Calculations on the point defect B_Si in silicon(IV) sulfide (#14) with DD-RSH-CAM yield a trap level Et − Ev (+/0) of 1.38 eV, a trap depth Ec − Et (+/0) of 3.58 eV, a trap level Et − Ev (0/-) of 1.54 eV and a trap depth Ec − Et (0/-) of 3.41 eV.
Calculations on a (21-34)-oriented La3O6Rh surface (#148) (top layer La3O6Rh, then La3O6Rh) with r²SCAN yield a specific surface energy of 1.0 J/m².
With r2SCAN+rVV10, we obtain for a (10-10)-oriented Bi2Tl surface (#191) (top layer a half-occupied layer of Tl, then Bi) a shift of the outer Tl atoms toward the vacuum, relative to the slab midplane of -0.23 Å.
With DD-RSH-CAM, we obtain for Zr on Sc's site in YScO3 (Pnma) a trap level Et − Ev (+/0) of 6.33 eV, a trap depth Ec − Et (+/0) of 1.40 eV, a trap level Et − Ev (0/2-) of 6.38 eV, a trap depth Ec − Et (0/2-) of 1.35 eV, a trap level Et − Ev (2-/3-) of 7.37 eV and a trap depth Ec − Et (2-/3-) of 0.36 eV.
Calculations on Mg_Ti–Mg_Ti in rutile titanium(IV) oxide with HSE (remark: sensitive to the host's soft mode; Mg_Ti–Mg_Ti(-4) may not be converged) yield a complex binding energy for Mg_Ti′′ + Mg_Ti′′ → (Mg_Ti–Mg_Ti)′′′′ (positive means attraction) of -0.04 eV.
Calculations on a statistically disordered mixed crystal of CuTi1.5Co0.5S4 (#227) with r²SCAN yield a formation energy from the elements of -1.1 eV atom⁻¹.
Calculations on the (01-15) surface of Sc4S (R-3m) (ending in Sc over Sc2S) with r²SCAN yield a magnetization integrated within the sphere around each topmost Sc atom of 0.40 μB.
Calculations on a (0001)-oriented Be17Nb2 surface (#166) (top layer Be, then 3 Be and, on the other side, top layer Nb2Be6, then Be) with r²SCAN yield a mean E_surf of 2.58 J/m² and an average tensile surface stress (τ11 + τ22)/2 of 1.2 N/m.
With r²SCAN, we obtain for the (001) surface of Sc6Se2S3 (C2/m) (ending in 3 Sc over 3 S) an E_vac − EF of 4.0 eV.
With r2SCAN+rVV10 with HSE06 band edges, we obtain for the point defect v_As in As4Cd2SiSn (#82) a ZPL for capture of a valence-band hole (initial charge state 0) of 0.54 eV, a Franck–Condon shift for hole capture at charge 0 of 0.20 eV, an average phonon energy for hole capture in charge state 0 of 20 meV, a lower bound to the Huang-Rhys S factor for hole capture at a centre in charge state 0 of 10.3, a classical activation barrier to radiationless hole capture at a centre of charge 0 of 0.14 eV and a PL band maximum ħω_max for radiative capture of a VBM hole in charge state 0 of 0.33 eV.
With HSE, we obtain for a (100)-oriented β-oxovanadium(IV) sulfate surface (top layer O (out of O3S), then O, V, O2S (out of O3S), O, O and O3S, from the bulk band edges) an ionization potential (IP) of 10.3 eV.
Calculations on a statistically disordered mixed crystal of AgGaS0.75Se1.25 (#122) with r²SCAN yield a mixing energy of 5.0 meV per atom, an Ω (regular solution model) of 0.042 eV per shared site, a mass density of 5.30 g/cm^3 and a volume in excess of the Vegard's law prediction of -0.2 %.
Calculations on interstitial Pt diffusion in wurtzite aluminium nitride (#186) (q=0) with r²SCAN yield a migration energy in the (0 0 1) plane of 1.27 eV and an upper-bound migration barrier for 3D percolation of 2.03 eV.
With HSE, we obtain for the (010) surface of La4Ga2O9 (P21/c) (ending in 2 Ga over 2 O, half a plane of O, 2 O and 2 La, from the bulk band edges) an ionization potential (IP) of 6.6 eV.
Calculations on the point defect Cl_O in O20Sn7Ti3 (#65) (8o site (0.2, 0, 0.3), at the chemical potential limit giving the defect its lowest formation energy) with r2SCAN with HSE06 band edges (remark: further charges may be stable) yield a defect formation energy with EF halfway between the VBM and CBM of 1.67 eV.
Calculations on the (10-11) surface of Ca10V3O12(PO4)3F2 (P-6) (ending in O over half a plane of Ca, O, O and CaVO, from the bulk band edges) with HSE yield an ionization potential (IP) of 7.5 eV.
With r2SCAN with HSE06 band edges, we obtain for the point defect Cl_O in CaGe4O9 (#5) (Wyckoff position 4c at (0.22, 0.67, 0.4), growth conditions giving the defect its lowest formation energy) a formation energy in the +1 charge state with the Fermi level at the valence band maximum of -1.74 eV and a formation energy in the -1 charge state with the Fermi level at the valence band maximum of 6.14 eV.
With r2SCAN+rVV10, we obtain for CrISe (#63) a magnetization of 0.40 T.
With r2SCAN with HSE06 band edges, we obtain for the point defect H_i in DyPS4 (#142) (remark: 4f levels left out) a trap level Et − Ev (+/-) of 2.16 eV and a trap depth Ec − Et (+/-) of 1.05 eV.
Calculations on a statistically disordered mixed crystal of ScNb0.35Ta0.65O4 (#13) with r²SCAN yield a mixing energy of 0.0 meV per atom, an Ω (regular solution model) of -0.001 eV per shared site, a mass density of 6.16 g/cm^3 and a volume in excess of the Vegard's law prediction of 0.0 %.
Calculations on the point defect Cu_Zn in wurtz-kesterite Li2Se4SnZn with r2SCAN with HSE06 band edges yield an emission FWHM at 300 K for electron capture in charge state 0 of 0.26 eV.
With r²SCAN, we obtain for a (110)-oriented Cr2GaNaO8 surface (#12) (top layer a half-occupied layer of O, then Cr, a half-occupied layer of O and 2 O) a calculated surface bandgap Eg of 1.69 eV.
Calculations on the point defect Zr_Y in M'-type yttrium orthotantalate (at the defect's most favorable μ limit) with r2SCAN with HSE06 band edges yield a defect formation energy with EF halfway between the VBM and CBM of -1.09 eV.
With r2SCAN with HSE06 band edges, we obtain for the point defect v_Bi in BiCr4O14Rb (#14) (chemical potential limit: equilibrium with host decomposition phases) a defect formation energy with EF halfway between the VBM and CBM of 3.43 eV.
With r²SCAN, we obtain for the (110) surface of Ta4CoP (P4/mcc) (ending in half a plane of Ta over CoP) an E_vac − EF of 4.0 eV.
Calculations on a (101)-oriented S7Tb5 surface (#12) (top layer S, then S, S and Tb) with r²SCAN yield a mean tensile surface stress (τ11 + τ22)/2 of 1.1 N/m.
Calculations on the point defect Cl_S in Ba3S7Sb2 (#15) (Wyckoff position 8f (0.25, 0.1, 0.63)) with r2SCAN+rVV10 with HSE06 band edges (remark: further charges may be stable) yield an emission linewidth at 300 K for hole capture by the 0 charge state of 0.45 eV.
Calculations on the Sc–W exchange defect in O12Sc6W (#148) (charge: 0) with r²SCAN yield a formation energy of a close antisite pair of 1.70 eV.
Calculations on AlS3Y (#40) with HSE yield a calculated band gap of the monolayer of 3.51 eV.
Calculations on the point defect F_O in dilead trioxide (#148) with DD-RSH-CAM yield a trap level Et − Ev (+/-) of 2.14 eV and a trap depth Ec − Et (+/-) of 0.69 eV.
With r²SCAN, we obtain for the (10-10) surface of NiPtIrO6 (P-31c) (ending in PtO2 (out of PtIrO4) over IrO2 (out of PtIrO4) and Ni2O4) an E_vac − EF of 6.1 eV.
Calculations on the Ca–Rh exchange defect in CaO3Rh (#63) (charge: 0) with r²SCAN yield a formation energy of a close antisite pair of 3.59 eV.